Relaxed structures from a DFT study of the gas-phase protolysis Pt(OH)F5 + H2O → Pt(OH)2F4 + HF

They can include metastable forms and fragments. Learned potentials proposed many of the starting structures.

A free molecule (5 F, 1 H, 1 O and 1 Pt atoms, triplet), relaxed in ωB97X-D3(BJ):
8
pbc="F F F"
Pt -0.005 -0.109 -0.281
F -0.73 -0.434 -1.97
F 0.713 1.461 -0.947
F -1.514 0.847 0.278
F 1.517 -1.044 -0.779
F -0.804 -1.671 0.308
O 0.741 0.216 1.436
H 0.082 0.732 1.954

A free molecule (5 F, 1 H, 1 O and 1 Pt atoms, singlet), relaxed in ωB97X-D3(BJ):
8
pbc="F F F"
Pt -0.006 -0.112 -0.288
F -0.734 -0.435 -1.974
F 0.719 1.463 -0.95
F -1.511 0.847 0.279
F 1.516 -1.049 -0.785
F -0.804 -1.676 0.31
O 0.743 0.22 1.45
H 0.077 0.743 1.957

A free molecule (4 F, 2 H, 2 O and 1 Pt atoms, triplet), relaxed in ωB97X-D3(BJ):
9
pbc="F F F"
Pt -0.071 -0.033 -0.144
F 1.284 -1.22 -0.676
F -1.327 -1.347 -0.653
F -1.517 1.113 0.21
F 0.075 0.787 -1.838
O -0.176 -0.806 1.565
H -0.822 -1.544 1.483
O 1.177 1.251 0.423
H 1.376 1.797 -0.371

A free molecule (4 F, 2 H, 2 O and 1 Pt atoms, singlet), relaxed in ωB97X-D3(BJ):
9
pbc="F F F"
Pt -0.024 0.122 -0.108
F -0.826 0.144 -1.816
F 0.408 1.958 -0.044
F 1.629 -0.172 -0.961
F -1.706 0.561 0.616
O -0.43 -1.718 -0.114
H -0.872 -1.886 -0.977
O 0.764 0.036 1.601
H 1.057 0.955 1.801

The products' complex (5 F, 3 H, 2 O and 1 Pt atoms, triplet), relaxed in ωB97X-D3(BJ):
11
pbc="F F F"
Pt -0.581 -0.059 -0.164
F -1.746 0.915 -1.306
F 0.023 1.556 0.624
F -0.934 -1.626 -1.148
F 2.678 0.059 0.504
F 0.569 -1.032 1.08
O -2.032 -0.255 0.959
H -2.741 0.31 0.58
O 1.007 0.146 -1.35
H 1.969 -0.426 0.961
H 1.787 0.413 -0.74

The reactants' complex (5 F, 3 H, 2 O and 1 Pt atoms, triplet), relaxed in ωB97X-D3(BJ):
11
pbc="F F F"
Pt 0 -0.35 0.507
F -1.51 -0.297 -0.723
F 0.016 1.554 0.178
F -1.018 -0.13 2.089
F 1.058 -0.548 -1.149
F -0.197 -2.204 0.652
O 1.475 -0.279 1.616
H 1.114 -0.24 2.53
O -0.596 0.83 -2.24
H -0.552 1.479 -1.477
H 0.21 0.185 -1.984

An intermediate (5 F, 3 H, 2 O and 1 Pt atoms, triplet), relaxed in ωB97X-D3(BJ):
11
pbc="F F F"
Pt 0.597 0.094 0.022
F -0.413 -0.752 -1.665
F 0.748 1.603 -1.076
F -0.772 0.972 1.049
F 1.929 -0.798 -1.043
F 0.183 -1.528 0.859
O 1.693 0.707 1.337
H 1.093 1.192 1.95
O -2.983 -0.476 -0.024
H -2.486 0.093 0.603
H 0.411 -1.105 -2.011
